perovskite-type SrTiO3/SrHfO3 superlattice with (110) interfaces, repeating sequence of 3 then 1 cation planes, unstressed cell
functional: DFT-LDA
remark: not checked against measurements
excess energy over a mechanical mixture of 0.75 perovskite SrTiO3 and 0.25 perovskite SrHfO3: 74.2 meV per formula unit